According to hybrid DFT (HSE06), interstitial H next to interstitial O in alpha-Al2O3 (space group R-3c) (charge 0, spin 1/2, about C1 symmetry, nucleus: Al with 6 O at 1.82 to 2.04 Å, 2.31 Å from the atom with the most spin) (remark: this charge is never the stable one; the isotropic part lacks core polarization) has an isotropic ²⁷Al hyperfine coupling a of -13.0 MHz and an axial ²⁷Al hyperfine coupling b (A∥ = a + 2b) of 0.76 MHz.